First-principles data

Task: estimate the r2SCAN meta-GGA result for LaSn intermetallic in Cmmm.
Answer: interband ε2 (0.5 eV) 39, interband ε2 (0.75 eV) 40, interband ε2 (1 eV) 30, interband ε2 (1.25 eV) 28, interband ε2 (1.5 eV) 28 and interband ε2 (2 eV) 24

Q: What does HSE06 hybrid DFT give for FePO$_{4}$·H$_{2}$O in C2/c?
A: The theoretical least direct gap is 3.43 eV.

Task: estimate the r2SCAN shifted to the HSE06 gap result for CeAgO(AsO$_{4}$) in C2/c.
Answer: refractive index at long wavelengths 1.92, electronic permittivity 3.67, refractive index at 589 nm 1.98, birefringence at long wavelengths 0.155, birefringence at 589 nm 0.178 and Abbe number 18

Task: estimate the r2SCAN meta-GGA result for sodium plutonium oxide (Na$_{5}$Pu$_{3}$O$_{12}$) in P-62m.
Answer: net magnetic moment 0.25 μB per atom

Task: estimate the r2SCAN meta-GGA result for La2RuAuN in P4/mmm.
Answer: reflectance (450 nm) 48 %, reflectance (550 nm) 59 %, reflectance (633 nm) 60 % and reflectance (650 nm) 60 %

Task: estimate the r2SCAN meta-GGA result for NaAg2RhF6 in R-3.
Answer: mean Bader basin volume (Na) 7.5 Å³, mean Bader basin volume (Ag) 19.2 Å³, mean Bader basin volume (Rh) 11.5 Å³ and mean Bader basin volume (F) 12.8 Å³

Task: estimate the r2SCAN meta-GGA result for strontium palladium tin phosphide (SrPd$_{4}$SnP$_{2}$) in P4/mmm.
Answer: resistivity times mean free path along worst axis 19.9 ×10⁻¹⁶ Ω m²

Task: estimate the r2SCAN meta-GGA result for Y$_{3}$Ir$_{2}$Ag intermetallic in P4/mmm.
Answer: nearest neighbours (Y–Ir) 2.93 Å and nearest neighbours (Y–Ag) 3.16 Å

Q: What does r2SCAN meta-GGA give for potassium palladium hydride (K$_{8}$Pd$_{3}$H$_{8}$) in C2/m?
A: The electron mass (along b) is 0.47 m_e, the electron mass (at 26° from [101]) is 0.56 m_e and the electron mass (at 23° from [10−1]) is 0.72 m_e.

Q: What does HSE06 hybrid DFT give for LaTiOSe$_{2}$ in C2/m?
A: The sizes of the largest moments within atomic spheres (Ti) is 0.80 μB.

Q: What does r2SCAN meta-GGA give for ZnInAlF6 in Imma?
A: The field gradient Vzz (Zn) is 1.57 ×10²¹ V/m², the field gradient's asymmetry (Zn) is 0.64, the quadrupole coupling size (Zn) is 4.62 MHz, the highest NQR line (Zn) is 1.30 MHz, the field gradient Vzz (In) is -5.90 ×10²¹ V/m² and the field gradient's asymmetry (In) is 0.03.

Q: What does r2SCAN+rVV10 give for lead yttrium iodide (PbY$_{2}$I$_{2}$) in P-3m1?
A: The band centre from the valence band top (filled shells, I 5p) is -4.06 eV.

Q: What does r2SCAN+rVV10 give for luzonite-type In$_{0.25}$Ga$_{0.75}$As?
A: The field gradient's asymmetry (As) is 0.00, the quadrupole coupling size (As) is 23.8 MHz and the highest NQR line (As) is 11.9 MHz.

Task: estimate the r2SCAN+U result for alpha-quartz-type FePO$_{4}$.
Answer: net magnetic moment 0.00 μB per atom

Q: What does r2SCAN meta-GGA give for CoRuIr6 in P4/mmm?
A: The plasma frequency is 5.38 eV, the rms Fermi velocity is 4.60 ×10⁵ m/s, the resistivity times mean free path is 8.65 ×10⁻¹⁶ Ω m², the lowest plasma frequency is 5.18 eV, the highest plasma frequency is 5.47 eV and the resistivity times mean free path along best axis is 8.33 ×10⁻¹⁶ Ω m².

Q: What does r2SCAN meta-GGA give for Sc2HfAs3 in I4/mmm?
A: The band centre from the Fermi level (filled shells, As 4p) is -3.55 eV.